Computed values

Measurements on NaInO2 (R-3m) find a = 3.235, c = 16.35 Å (CsCl2I type). GGA-PBEsol predicts that rhombohedral NaInO2 (R-3m) has a crystal density of 5.659 g/cm3, an average nearest-neighbor distance of 2.267 Å, an a-axis lattice constant of 3.245 Å, a lattice constant c of 16.39 Å and an O-site bond length averaged over the 6 nearest neighbours of 2.324 Å. r²SCAN predicts that orthorhombic YLu3Cu4C4 (Cmmm) has a crystal density of 8.428 g/cm3, an average nearest-neighbor distance of 2.059 Å, an a-axis lattice constant of 7.431 Å, a b of 13.07 Å and a lattice constant c of 7.433 Å. r²SCAN predicts that orthorhombic TaPd2Cu (Fmmm) has a crystal density of 13.03 g/cm3, an average nearest-neighbor distance of 2.739 Å, an a-axis lattice constant of 5.477 Å, a b of 5.479 Å, a lattice constant c of 7.767 Å and a Ta-site bond length averaged over the 12 nearest neighbours of 2.741 Å. r²SCAN predicts that tetragonal La2Bi4O8BrCl (I4/mmm) has a crystal density of 7.724 g/cm3, an average nearest-neighbor distance of 2.436 Å, an a-axis lattice constant of 5.610 Å, a lattice constant c of 18.54 Å and a Bi-site bond length averaged over the 4 nearest neighbours of 2.253 Å. r²SCAN gives rhombohedral Cd3Pb2Se4Te (R3m) a crystal density of 5.830 g/cm3, an average nearest-neighbor distance of 2.762 Å, an a-axis lattice constant of 4.449 Å, a lattice constant c of 59.58 Å and a Pb-site bond length averaged over the 4 nearest neighbours of 2.989 Å. r²SCAN gives trigonal RuCu2 (P-3m1) a crystal density of 10.17 g/cm3, an average nearest-neighbor distance of 2.551 Å, an a-axis lattice constant of 2.601 Å, a lattice constant c of 6.363 Å and a Ru-site bond length averaged over the 12 nearest neighbours of 2.618 Å. GGA-PBEsol predicts that rhombohedral Na2FeRuS6 (R-3) has a crystal density of 3.864 g/cm3, an average nearest-neighbor distance of 2.347 Å, an a-axis lattice constant of 6.532 Å, a lattice constant c of 13.79 Å and a S-site bond length averaged over the 2 nearest neighbours of 2.312 Å. GGA-PBEsol predicts that Fe5RhPt2 (P3m1) has a crystal density of 12.40 g/cm3, an average nearest-neighbor distance of 2.569 Å, an a-axis lattice constant of 2.646 Å, a lattice constant c of 17.05 Å and a Fe-site bond length averaged over the 12 nearest neighbours of 2.607 Å.